Crystal, Symmetry, Case, Method, Remark, Result
MgLaSn, P63/mmc, "indium incorporated on the magnesium sublattice (InMg), sublattice concentration 1/12", r2SCAN+SOC, -, N(E) within ~0.4 eV of EF 0.509 states/eV per atom
In4GaN5, Imm2, "(100) surface, 6.9 Å film", DFT (r2SCAN), -, ionization energy 5.4 eV
CdHgSTe, P3m1, "neutral Hg vacancy (site 1 of 3), 36-atom cell", DFT (r2SCAN), "doubtful: the moment doesn't fit the electron count, so bands are partly filled on this k-mesh", calculated occupied-unoccupied gap 0.000 eV
ReCr2O6(100) slab, P42/mnm, 6.7 Å thick film, DFT-PBEsol, -, work function φ 5.3 eV
YNi3AlTl, Imma, -, DFT-PBEsol, -, "N(E) within ~0.4 eV of EF 0.808 states/eV per atom; energy of mixing ΔE_mix (reference states: YNi3Al2 and YNi3Tl2, both in space group Cmmm) 5.035 meV atom⁻¹"
PtNi3Al6(11-20) slab, P3m1, 8.1 Å thick film, HISS, -, calculated VBM–CBM gap 0.0 eV
MoSiC2(11-20) slab, R3m, 7.7 Å thick film, DFT-PBEsol, -, N(E) within ~0.2 eV of EF 0.461 states/eV per atom
Ga2Al3PAs4, R3m, -, CAM-B3LYP, -, calculated largest energy gap near the Fermi level 4.657 eV; calculated occupied-unoccupied gap 4.657 eV
RbK4CuSb2(11-20) slab, R-3m, 11.8 Å thick film, SCAN+rVV10, doubtful: it includes the strain energy of another functional's geometry, surface energy γ 0.4 J/m²
Ge3Si5, P-4m2, "neutral H interstitial, 32-atom cell, Ge-rich", mBEEF, doubtful: it includes the strain energy of another functional's geometry, defect formation enthalpy ΔHf 1.9 eV
Rb3LaCl6, R-3, -, hybrid DFT (HSE06), -, calculated largest energy gap near the Fermi level 6.510 eV; calculated occupied-unoccupied gap 6.510 eV
InGaS2, P63mc, "nanosheet, 2-layer slab", r2SCAN+D4, -, me* 0.22 m₀